{"formula": "ZnMnSi2O6", "sg": "C2/c", "xc": "r2SCAN+U", "maximum local moment m_max [Bohr magnetons]": 4.23, "magnetic polarization J [T]": 0.00, "FM stabilisation energy against the most favourable competing order [meV per magnetic atom]": -1}
{"formula": "CLiMnNa₂O₇P", "sg": "P1, #1", "xc": "r2SCAN+U", "maximum local moment m_max [Bohr magnetons]": 4.24, "magnetic polarization J [T]": 0.00, "FM stabilisation energy against the most favourable competing order [meV per magnetic atom]": -3}
{"formula": "Fe₄NiO₈Zn", "sg": "F4̄3m, #216", "xc": "r2SCAN+U", "maximum local moment m_max [Bohr magnetons]": 4.02, "magnetic polarization J [T]": 1.39, "FM stabilisation energy against the most favourable competing order [meV per magnetic atom]": -35, "experiment": "Fe4NiO8Zn (Fd-3m): saturation magnetisation = 0.37 T (Ferroxcube ferrite, nominal composition)"}
{"formula": "Lu₂Se", "sg": "P6₃/mmc, #194", "xc": "optB86b-vdW", "remark": "the magnetic order is undecided", "maximum local moment m_max [Bohr magnetons]": 0.16, "magnetic polarization J [T]": 0.14, "Fermi-level spin polarization magnitude [%]": 26}
{"formula": "Fe₄Ni", "sg": "Fmmm, #69", "xc": "r²SCAN", "maximum local moment m_max [Bohr magnetons]": 2.85, "magnetic polarization J [T]": 2.32, "Fermi-level spin polarization magnitude [%]": 66, "FM stabilisation energy against the most favourable competing order [meV per magnetic atom]": 36, "experiment": "Fe0.8Ni0.2 (alloy): saturation moment per atom = 2.22 μB"}
{"formula": "RhV", "sg": "Cmmm, #65", "xc": "r²SCAN", "maximum local moment m_max [Bohr magnetons]": 0.55, "magnetic polarization J [T]": 0.00, "Fermi-level spin polarization magnitude [%]": 0.00, "FM stabilisation energy against the most favourable competing order [meV per magnetic atom]": -4}
{"formula": "Ag₂MnO₈SrV₂", "sg": "C2/c, #15", "xc": "r2SCAN+U", "remark": "the magnetic order is undecided", "maximum local moment m_max [Bohr magnetons]": 4.16, "magnetic polarization J [T]": 0.31, "FM stabilisation energy against the most favourable competing order [meV per magnetic atom]": 0.0}
{"formula": "Hf2NbC", "sg": "R-3m", "xc": "r²SCAN", "maximum local moment m_max [Bohr magnetons]": 0.14, "magnetic polarization J [T]": 0.00, "Fermi-level spin polarization magnitude [%]": 0.00, "FM stabilisation energy against the most favourable competing order [meV per magnetic atom]": -4}